DFT results

Calculations on a free-standing (101) film of 8 cation layers cut from polar orthorhombic (Pca21) HfO2 (polar axis c, 1×2 cell, with 1 × (O²⁻ added on the positive face and O²⁻ taken off on the negative face) per 73 Å² cell) with r²SCAN+rVV10 (remark: the same calculation in HSE06 missed its lab check; the k-mesh can miss a band edge) yield a bulk-referenced ionization potential of the positively polarized surface of 7.18 eV and an ionisation energy from the bulk band edge (polarisation's negative face) of 6.55 eV.
With HSE06 on r²SCAN+rVV10 geometries, we obtain for a free-standing (111) film of 3 cation layers cut from polar orthorhombic (Pca21) Hf0.5Zr0.5O2 (polar axis c, Hf and Zr in alternate planes, 1×2 cell, with 1 × (O²⁻ added on the positive face and O²⁻ taken off on the negative face) per 91 Å² cell) (remark: not checked against measurements; the k-mesh can miss a band edge) an ionization energy at the positive polar face of 7.77 eV, an ionisation energy I of the surface with negative bound charge of 7.58 eV, an electron affinity χ of the positively poled surface of 2.42 eV, an electron affinity of the negative polar surface of 2.22 eV and a theoretical bandgap (counting any surface states) of 5.36 eV.
With one-shot HSE06 on r²SCAN+rVV10 orbitals and geometries, we obtain for a free-standing ZrO2 slab (parent phase: monoclinic P21/c, orientation: (-111), cation layers: 10) (without adsorbed species) (remark: this method missed its lab check; the k-mesh can miss a band edge) an E_vac − E_VBM(bulk) averaged over both surfaces of 7.91 eV.